DFT results

[PBEsol+D3(BJ)] trigonal Zn₂BeSSe₂ (11-20) surface (space group #156), 3.8 Å thin film (remark: doubtful: it includes the strain energy of another functional's geometry): surface energy = 0.5 J/m²
[PET-OMat-S (machine-learned potential)] hexagonal MoSiC₂ (11-20) surface (space group #186), 7.8 Å thin film: surface energy = 1.9 J/m²
[PET-MAD-S 1.6 (machine-learned potential)] monoclinic GaInO₃ (100) surface, 6.4 Å thin film: surface energy = 0.5 J/m²
[DFT (LDA)] AlSb (space group F-43m), (110) surface, 15.4 Å film: surface energy = 0.7 J/m²
[DFT-PBEsol] hexagonal zirconium tungsten carbide ZrWC₂ (11-20) surface (space group #187), 4.6 Å thin film: surface energy = 2.8 J/m²
[PBE+D3(BJ)] CuAlTe2 (space group I-42d), (110) surface, 6.4 Å film (remark: doubtful: it includes the strain energy of another functional's geometry): surface energy = 0.5 J/m²
[PET-OMat-S (machine-learned potential)] monoclinic ordered Cd₀.₆Hg₀.₂Zn₀.₂Te (010) surface (space group #8), 4.5 Å thin film: surface energy = 0.1 J/m²
[SevenNet-0+D3(BJ) (machine-learned potential)] rutile TiO₂ (001) surface, 8.8 Å thin film: surface energy = 1.4 J/m² [lab value: TiO2 (rutile, P42/mnm): mean surface energy = 2.2 J/m² (anhydrous surface)]
[SevenNet-l3i5 (machine-learned potential)] rhombohedral sodium chromium selenide NaCrSe₂ (11-20) surface (space group #166), 3.7 Å thin film: surface energy = 0.4 J/m²
[SevenNet-l3i5 (machine-learned potential)] orthorhombic Mo-Al compound MoAl₂ (010) surface (space group #65), 18.2 Å thin film: surface energy = 2.0 J/m²
[DFT-PBE] scheelite-type LuVO4 (space group I41/a), (001) surface, 5.5 Å film (remark: doubtful: it includes the strain energy of another functional's geometry): surface energy = 0.5 J/m²
[DFT-PBEsol] beta-PbF₂ (111) surface, 3.4 Å thin film: surface energy = 0.3 J/m²
[PET-OMAD-S+D3(BJ) (machine-learned potential)] orthorhombic TiSiO₄ (110) surface (space group #44), 14.6 Å thin film: surface energy = 1.3 J/m²
[MACE-MPA-0 (machine-learned potential)] monoclinic ordered NiGe₀.₅Si₀.₅ (100) surface (space group #4), 4.7 Å thin film: surface energy = 0.8 J/m²
[DFT (r2SCAN)] cubic Ti-Co-Bi compound TiCoBi (110) surface (space group #216), 4.2 Å thin film: surface energy = 1.4 J/m²
[PET-OMAD-S (machine-learned potential)] trigonal calcium germanide CaGe₂ (11-20) surface (space group #164), 14.2 Å thin film: surface energy = 0.7 J/m²
[DFT-PBE] tetragonal ZrSiO₄ (100) surface (space group #119), 3.7 Å thin film (remark: doubtful: it includes the strain energy of another functional's geometry): surface energy = 0.6 J/m²
[DFT-PBE] CuAl6 (space group C2/m), (100) surface, 13.3 Å film: surface energy = 1.0 J/m²
[PET-OMat-S (machine-learned potential)] hexagonal zirconium nitride ZrN (10-10) surface (space group #194), 11.1 Å thin film: surface energy = 1.5 J/m²
[PW91] zinc blende BiIn (110) surface, 19.4 Å thin film (remark: doubtful: it includes the strain energy of another functional's geometry): surface energy = 0.3 J/m²
[DFT-PBE] tetragonal CaSrPCl (110) surface (space group #123), 12.1 Å thin film (remark: doubtful: it includes the strain energy of another functional's geometry): surface energy = 0.3 J/m²
[DFT-PBE] monoclinic ordered CoGe₀.₅Si₀.₅ (100) surface (space group #4), 8.9 Å thin film (remark: doubtful: it includes the strain energy of another functional's geometry): surface energy = 1.4 J/m²
[DFT-PBEsol] Fe2Co3 (space group I4/mmm), (001) surface, 7.1 Å film (remark: doubtful: it includes the strain energy of another functional's geometry): surface energy = 2.8 J/m²
[PET-OMat-S (machine-learned potential)] orthorhombic palladium nickel silicide PdNiSi₂ (010) surface (space group #59), 4.9 Å thin film: surface energy = 1.3 J/m²